Simulation summary

Calculations on MgCd$_4$Se$_5$ (I$\bar{4}$, no. 82) with r2SCAN and r2SCAN+rVV10 yield an ε(0) of 9.
Calculations on HfZr2Ni3PdAs4 (Pm) with HSE06 + spin-orbit coupling yield a Seebeck coefficient α (undoped, direction of maximum σ, T = 300 K) of 24 uV/K, a Seebeck coefficient α (undoped, direction of maximum σ, T = 600 K) of 34 uV/K, a Seebeck coefficient α (undoped, direction of maximum σ, T = 900 K) of 38 uV/K, a Seebeck coefficient S of the undoped material at 300 K along the axis of second-highest conductivity of -11 uV/K, a Seebeck coefficient S of the undoped material at 600 K along the axis of second-highest conductivity of -23 uV/K and a Seebeck coefficient S of the undoped material at 900 K along the axis of second-highest conductivity of -34 uV/K.